DFT results

compound	case	theory	remark	C_Q (e²qQ/h) of ¹⁷O [MHz]	asymmetry parameter η of the electric field gradient tensor
amorphous InGaZnO4 quenched at 270 K/ps	O atom (neighbours Zn at 1.93 Å (which has 4 O), Zn at 2.05 Å (4 O), In at 2.18 Å (6 O), In at 2.39 Å (6 O); 2.59 Å from the defect) at an O vacancy (charge 0; the missing O was bonded to 1 In, 1 Ga and 2 Zn; nearest metals Ga at 1.5 Å, Zn at 1.8 Å, In at 2.3 Å, Zn at 2.6 Å and Ga at 3.4 Å)	r²SCAN	such values missed their lab check; a learned potential made the glass; the structure isn't a minimum in HSE06; includes a lasting rearrangement of the glass; the sign means little, as η is near 1	-1.33	0.91